MACE-MPA-0 (machine-learned potential) predicts that Ni2AuCu8 in C2/m has a cell volume per atom of 12.4 Å^3/atom.
MACE-MPA-0 (machine-learned potential) gives ordered FeRu2In0.5Ga0.5 in P4/mmm a cell volume per atom of 14.4 Å^3/atom.
r²SCAN predicts that RbLiCuAs in P21/m has a cell volume per atom of 25.7 Å^3/atom.
HSE gives Sr5SSe4 in I4/mmm a cell volume per atom of 30.2 Å^3/atom.
GGA-PBEsol gives MoIrRh3Ni3 in P-4m2 a cell volume per atom of 12.7 Å^3/atom.
r²SCAN+D3(BJ) gives ordered ReSe0.5Te1.5 in P-1 a cell volume per atom of 24.6 Å^3/atom.
GGA-PBEsol gives In4Sn4Bi3Sb in P-43m a cell volume per atom of 32.3 Å^3/atom.
HSE gives SrMg6AlIn in P4mm a cell volume per atom of 25.2 Å^3/atom.
SevenNet-l3i5 (machine-learned potential) predicts that BaAgPb in Cmcm has a cell volume per atom of 34.8 Å^3/atom.
r²SCAN+rVV10 predicts that WMo2SSe5 in Cm has a cell volume per atom of 20.3 Å^3/atom.
GGA-PBEsol predicts that Ti2Rh4Ni2B in I4/mmm has a cell volume per atom of 12.4 Å^3/atom.
WC predicts that Al2TaNbO8 in P2 has a cell volume per atom of 10.1 Å^3/atom.